[r2SCAN+rVV10//rev-vdW-DF2] Ru(dmbd)(CO)3 adsorbed on Ru/Si-terminated CsCl-type RuSi(110) precovered with 1.2 dmbd per nm², 1.7 nm² cell, dmbd: 2,3-dimethylbutadiene (remark: the same calculation in rev-vdW-DF2 missed its lab check on clean surfaces): adsorption energy (negative values indicate binding) = -0.84 eV, change in E_ads with respect to the pristine surface (positive = less strongly bound) = 0.16 eV
[r2SCAN+rVV10] surface obtained by adsorbing 9.9 HF per nm² on bare a-Al2O3, lateral cell area of 1.11 nm² (remark: a rebuilt layer, which a real surface needn't reach; from a provisional projection; one patch of a glass that a learned potential made; the slab may be too thin): initial-state average ICOHP of the back bonds to O left unbroken, for surface Al that gains 1 added F neighbors = -5.74 eV, final-state average ICOHP of the unbroken back bonds to O of surface Al atoms having 1 added F neighbours = -5.37 eV